Calculated properties

C₅H₇ON₃S·3H₂O (P1̄) by r²SCAN+rVV10 -> modulus of rigidity (G) 6 GPa, Young's modulus E 17 GPa